DFT results

Task: estimate the r2SCAN+rVV10 result for L21 Co₂FeAl (110) on rhombohedral Ba₃As₂O₈ (011̄2) (remark: this method failed a lab check: work of separation).
Answer: work of separation 0.59 J/m²

Task: estimate the r2SCAN+rVV10 result for cubic MgAu (110) on cubic BAs (110) (remark: this method failed a lab check: work of separation).
Answer: work of separation 1.59 J/m²

Q: What does r2SCAN+rVV10 with HSE06 band edges give for tetragonal Cu₂CdGeSe₄ (001) on a tetragonal PbTiO₃ (100) substrate?
A: The valence offset (film less substrate) is 0.83 eV and the conduction offset (film less substrate) is -1.20 eV.

Q: What does r2SCAN with HSE06 band edges give for the TaN/BAs (110) contact (remark: this method failed a lab check: a barrier's change between two contacts on one III–V crystal; this method failed a lab check: a barrier's change between two nitrides or other such compounds on Si or Ge)?
A: The electron barrier is 1.68 eV and the hole barrier is 0.08 eV.

Task: estimate the r2SCAN+rVV10 result for Cr (110) on top of YF₃ (010).
Answer: spacing 1.84 Å

Task: estimate the r2SCAN+rVV10 with HSE06 band edges result for monoclinic TaAs₂ (201̄) deposited on hexagonal CuAlO₂ (101̄0) (remark: this method failed a lab check: a barrier's change between two metals on one substrate).
Answer: electron barrier 1.38 eV and hole barrier 2.13 eV

Q: What does r2SCAN+rVV10 give for fcc Rh (100) on kesterite Cu₂ZnGeTe₄ (001) (remark: this method failed a lab check: work of separation)?
A: The work of separation is 2.90 J/m².

Task: estimate the r2SCAN+rVV10 with HSE06 band edges result for the Rh (110)–1L SnS interface (remark: the sheet didn't stay whole; this method failed a lab check: a barrier's change between two contacts, against spectra).
Answer: electron barrier 0.751 eV and hole barrier 1.387 eV